At the r2SCAN level, a V_O–H pair near the SiO2/GaN heterointerface on the polar faces (depth 2.5 Å in a-SiO2 from interface 1 with the Ga face (0001) of GaN) (remark: one site in one model; the defect moves or rebonds away from this site; the passivant doesn't stay bonded at the defect; not checked against measurements) shows a binding energy with respect to free atomic hydrogen (positive if favorable) for a Fermi level at the GaN valence band edge of 4.00 eV.

At the HSE06 level, substitutional Al on the Si site with added H near the SiO2/4H-SiC{0001} interface (5.9 Å deep in 4H-SiC, interface 1, Si-face (0001) 4H-SiC/SiO2) (remark: one site in one model; not checked against measurements) shows a binding energy of H relative to a free H atom (positive if bound), charge state 0 before and after binding of 2.22 eV, a H binding energy E_b (vs. free atom, positive = bound, E_F at the 4H-SiC VBM) of 2.22 eV, a binding energy relative to an isolated H atom with the Fermi level at midgap of 4H-SiC (positive = bound) of 1.20 eV and an energy released on binding a free H atom with the Fermi level at the bottom of the 4H-SiC conduction band of -0.36 eV.

According to HSE06, an H-decorated V_Si near the Si4O5N2/Si(001) interface (3.4 Å on the silicon side of interface no. 1) (remark: one site in one model; a nearby site is lower; a lower state of another sort isn't counted; not checked against measurements) has a binding energy of H relative to a free H atom (positive if bound), charge state +1 before and after binding of 3.30 eV, a binding energy of H relative to a free H atom (positive if bound), charge state -1 before and after binding of 3.28 eV, a binding energy of H relative to a free H atom (positive if bound), charge state -2 before and after binding of 3.09 eV, a binding energy E_b with respect to a free H atom (E_F at the Si VBM, E_b > 0 if bound) of 3.30 eV and a binding energy relative to an isolated H atom with the Fermi level at the Si conduction band minimum (positive = bound) of 3.28 eV.

At the r2SCAN level, an H-decorated V_Si near the Si3N4/Si(001) interface (1.2 Å on the silicon side of interface no. 1) (remark: one site in one model; includes a wider rearrangement of the stack; the carrier is trapped on other atoms nearby; not checked against measurements) shows a binding energy of H relative to a free H atom (positive if bound), charge state -1 before and after binding of 4.01 eV, a binding energy of H relative to a free H atom (positive if bound), charge state -2 before and after binding of 1.27 eV, an energy gained on binding a free hydrogen atom when the Fermi level lies at silicon mid-gap of 4.01 eV and a binding energy relative to an isolated H atom with the Fermi level at the Si conduction band minimum (positive = bound) of 4.01 eV.

At the r2SCAN level, C on O's site with added H near the interface of amorphous SiO2 on β-Ga2O3(-201) (3.2 Å inside β-phase Ga2O3 from interface #1) (remark: one site in one model; includes a wider rearrangement of the stack; an unsure charge correction; not checked against measurements) shows a binding energy of H relative to a free H atom (positive if bound), charge state +4 before and after binding of 0.89 eV.

According to r2SCAN, the V_Ga-H complex near the interface of Al2O3 on GaN(0001) (distance from interface 1 0.8 Å, within GaN, (0001) Ga-face in contact with Al2O3) (remark: one site in one model; includes a wider rearrangement of the stack; not checked against measurements) has a binding energy of H relative to a free H atom (positive if bound), charge state -2 before and after binding of 4.79 eV and an energy cost of removing the bound H as a free atom with E_F at the conduction band edge of GaN of 4.10 eV.

According to HSE06, Hf replacing Zn, plus added H, near the interface of an amorphous Al2O3 layer on amorphous InGaZn4O7 (in the amorphous InGaZn4O7, 2.3 Å away from interface 1) (remark: one site in one model; its depth differs with its charge; not checked against measurements) has a binding energy of H relative to a free H atom (positive if bound), Fermi level at the VBM of amorphous InGaZn4O7 of 4.66 eV and a binding energy of H relative to a free H atom (positive if bound), Fermi level at midgap of amorphous InGaZn4O7 of 3.43 eV.

At the HSE06 level, As on Ga's site with added H near the interface of Al2O3 on cation-terminated In0.5Ga0.5As(001) (3.1 Å inside In0.5Ga0.5As from interface 1, the cation-terminated top In0.5Ga0.5As (001) surface capped by Al2O3) (remark: one site in one model; the passivant doesn't stay bonded at the defect; not checked against measurements) shows a binding energy of H relative to a free H atom (positive if bound), charge state +1 before and after binding of 2.06 eV, a binding energy with respect to free atomic hydrogen (positive if favorable) for a Fermi level at the In0.5Ga0.5As valence band edge of 1.83 eV and a H binding energy relative to the gas-phase atom (positive when bound, E_F midway between the VBM and CBM of In0.5Ga0.5As) of 2.06 eV.

According to HSE06, V_O with added H near the a-HfO2/a-InGaZnO4 interface (in the amorphous HfO2, 5.7 Å away from interface 1) (remark: one site in one model; a lower structure may be missing; not checked against measurements) has a binding energy of H relative to a free H atom (positive if bound), charge state +2 before and after binding of -0.16 eV.

At the r2SCAN level, a V_N–H complex near the Al2SiO5/GaN(0001) interface (distance from interface 2 0.8 Å, within GaN, (000-1) N-face in contact with Al2SiO5) (remark: one site in one model; includes a wider rearrangement of the stack; the passivant doesn't stay bonded at the defect; its depth differs with its charge; not checked against measurements) shows a binding energy of H relative to a free H atom (positive if bound), charge state +2 before and after binding of 3.69 eV, a binding energy with respect to free atomic hydrogen (positive if favorable) for a Fermi level at the GaN valence band edge of 3.59 eV and a H binding energy relative to the gas-phase atom (positive when bound, E_F midway between the VBM and CBM of GaN) of 2.67 eV.

At the HSE06 level, P on Ge's site with added H near the interface of pseudomorphic Si0.5Ge0.5 on Si(001) (Si0.5Ge0.5 side of interface 1, d = 3.5 Å) (remark: one site in one model; the passivant doesn't stay bonded at the defect; not checked against measurements) shows a binding energy with respect to free atomic hydrogen (positive if favorable) for a Fermi level at the Si0.5Ge0.5 valence band edge of 0.93 eV, a H binding energy relative to the gas-phase atom (positive when bound, E_F midway between the VBM and CBM of Si0.5Ge0.5) of 1.29 eV and an energy cost of removing the bound H as a free atom with E_F at the conduction band edge of Si0.5Ge0.5 of 1.66 eV.

At the HSE06 level, an N dangling bond (backed by two Si) with added H near the interface of Si3N4 on the polar faces of GaN (3.3 Å into the amorphous Si3N4 from interface 1, the Ga face, (0001), of GaN against Si3N4) (remark: one site in one model; the defect moves or rebonds away from this site; a lower structure may be missing; not checked against measurements) shows a H binding energy relative to the gas-phase atom (positive when bound, E_F midway between the VBM and CBM of GaN) of 3.88 eV and an energy cost of removing the bound H as a free atom with E_F at the conduction band edge of GaN of 2.27 eV.

According to HISS, an O vacancy with added H near the interface of SiO2 on Si0.75Ge0.25(110) strained to Si (0.3 Å into the amorphous SiO2 from interface 1) (remark: one site in one model; not checked against measurements) has a binding energy of H relative to a free H atom (positive if bound), charge state 0 before and after binding of 1.51 eV, a binding energy with respect to free atomic hydrogen (positive if favorable) for a Fermi level at the Si0.75Ge0.25 valence band edge of 2.07 eV, a H binding energy relative to the gas-phase atom (positive when bound, E_F midway between the VBM and CBM of Si0.75Ge0.25) of 1.51 eV and an energy cost of removing the bound H as a free atom with E_F at the conduction band edge of Si0.75Ge0.25 of 1.52 eV.

At the r2SCAN level, an O vacancy with added H near the interface of amorphous Al2O3 on amorphous InGaZnO4 (2.0 Å into the amorphous Al2O3 from interface 1) (remark: one site in one model; the defect moves or rebonds away from this site; a lower structure may be missing; the passivant doesn't stay bonded at the defect; includes a wider rearrangement of the stack; its depth differs with its charge; not checked against measurements) shows a binding energy of H relative to a free H atom (positive if bound), Fermi level at the VBM of amorphous InGaZnO4 of 4.64 eV, a binding energy of H relative to a free H atom (positive if bound), Fermi level at midgap of amorphous InGaZnO4 of 3.89 eV and a binding energy E_b referenced to an isolated H atom, positive for a bound state, for the Fermi level at the conduction band minimum of amorphous InGaZnO4 of 3.13 eV.

According to HISS, Al on Ga's site with added H near the interface of amorphous Al2O3 on β-Ga2O3(-201) (2.3 Å into the β-Ga2O3 from interface 1) (remark: one site in one model; its depth differs with its charge; not checked against measurements) has a binding energy (positive if bound) relative to a free H atom (Fermi level at the VBM of β-Ga2O3) of 6.00 eV, a binding energy (positive if bound) relative to a free H atom (Fermi level at mid-gap of β-Ga2O3) of 3.33 eV and a binding energy (positive if bound) relative to a free H atom (Fermi level at the CBM of β-Ga2O3) of 0.65 eV.

According to r2SCAN, C replacing O, plus added H, near the interface of an amorphous HfO2 layer on amorphous InGa3Zn2O8 (in the amorphous InGa3Zn2O8, 1.9 Å away from interface 1) (remark: one site in one model; includes a wider rearrangement of the stack; a lower state of another sort isn't counted; its depth differs with its charge; not checked against measurements) has a binding energy of H relative to a free H atom (positive if bound), charge state +3 before and after binding of 2.79 eV.

At the HSE06 level, substitutional B on the Si site with added H near the SiO2/Si(001) interface (0.6 Å on the silicon side of interface no. 1) (remark: one site in one model; not checked against measurements) shows a binding energy of H relative to a free H atom (positive if bound), charge state +1 before and after binding of 2.03 eV, a binding energy of H relative to a free H atom (positive if bound), charge state 0 before and after binding of 3.22 eV, a binding energy of H relative to a free H atom (positive if bound), charge state -1 before and after binding of 0.60 eV, a binding energy E_b with respect to a free H atom (E_F at the Si VBM, E_b > 0 if bound) of 3.22 eV, an energy gained on binding a free hydrogen atom when the Fermi level lies at silicon mid-gap of 3.22 eV and a binding energy relative to an isolated H atom with the Fermi level at the Si conduction band minimum (positive = bound) of 2.73 eV.

According to HISS, N replacing O, plus added H, near the interface of an amorphous Al2O3 layer on amorphous InGa3Zn2O8 (in the amorphous InGa3Zn2O8, 0.2 Å away from interface 1) (remark: one site in one model; a nearby site is lower; a lower state of another sort isn't counted; includes a wider rearrangement of the stack; the passivant doesn't stay bonded at the defect; its depth differs with its charge; not checked against measurements) has a binding energy of H relative to a free H atom (positive if bound), charge state +3 before and after binding of 3.80 eV.

At the r2SCAN level, the H-decorated V_O near the interface of SiO2 on relaxed (unstrained) Si0.5Ge0.5(001) (in the amorphous SiO2, 0.0 Å away from interface 1) (remark: one site in one model; not checked against measurements) shows a binding energy of H relative to a free H atom (positive if bound), charge state 0 before and after binding of 1.16 eV, a binding energy of H relative to a free H atom (positive if bound), charge state -1 before and after binding of 4.32 eV, a binding energy with respect to free atomic hydrogen (positive if favorable) for a Fermi level at the Si0.5Ge0.5 valence band edge of 1.52 eV, a H binding energy relative to the gas-phase atom (positive when bound, E_F midway between the VBM and CBM of Si0.5Ge0.5) of 1.52 eV and an energy cost of removing the bound H as a free atom with E_F at the conduction band edge of Si0.5Ge0.5 of 1.82 eV.

At the r2SCAN level, N replacing O, plus added H, near the interface of an amorphous HfO2 layer on amorphous In2O3 (in the amorphous In2O3, 0.6 Å away from interface 1) (remark: one site in one model; includes a wider rearrangement of the stack; the passivant doesn't stay bonded at the defect; an unsure charge correction; its depth differs with its charge; not checked against measurements) shows a binding energy of H relative to a free H atom (positive if bound), charge state +4 before and after binding of 3.18 eV.

According to HISS, V_O+H near the a-Al2O3/SnO(001) interface (SnO side of interface 1, d = 2.7 Å) (remark: one site in one model; includes a wider rearrangement of the stack; the passivant doesn't stay bonded at the defect; an unsure charge correction; its depth differs with its charge; not checked against measurements) has a binding energy with respect to free atomic hydrogen (positive if favorable) for a Fermi level at the SnO valence band edge of 3.18 eV, a H binding energy relative to the gas-phase atom (positive when bound, E_F midway between the VBM and CBM of SnO) of 2.98 eV and an energy cost of removing the bound H as a free atom with E_F at the conduction band edge of SnO of 2.78 eV.

According to HISS, an O vacancy with added H near the interface of orthorhombic Hf0.5Zr0.5O2(100) on amorphous Al2O3 (in the amorphous Al2O3, 0.0 Å away from interface 1) (remark: one site in one model; not checked against measurements) has a binding energy of H relative to a free H atom (positive if bound), charge state +1 before and after binding of 3.61 eV, a binding energy of H relative to a free H atom (positive if bound), charge state 0 before and after binding of 3.04 eV, a binding energy of H relative to a free H atom (positive if bound), charge state -1 before and after binding of 3.23 eV and a binding energy (positive if bound) relative to a free H atom (Fermi level at the CBM of orthorhombic Hf0.5Zr0.5O2) of 3.23 eV.

At the HISS level, N in place of O with additional H near the interface of amorphous SiO2 atop amorphous InGaZnO4 in model 2 (in the amorphous InGaZnO4, 1.5 Å away from interface 1) (remark: one site in one model; includes a wider rearrangement of the stack; a lower state of another sort isn't counted; an unsure charge correction; the passivant doesn't stay bonded at the defect; not checked against measurements) shows a binding energy of H relative to a free H atom (positive if bound), charge state +5 before and after binding of 3.84 eV.

At the HISS level, V_O with added H near the a-HfO2/a-Al2O3 interface (in the amorphous Al2O3, 0.1 Å away from interface 1) (remark: one site in one model; not checked against measurements) shows a binding energy of H relative to a free H atom (positive if bound), charge state 0 before and after binding of 2.94 eV, a binding energy of H relative to a free H atom (positive if bound), charge state -1 before and after binding of 3.20 eV and a binding energy E_b referenced to an isolated H atom, positive for a bound state, for the Fermi level at the conduction band minimum of amorphous HfO2 of 3.12 eV.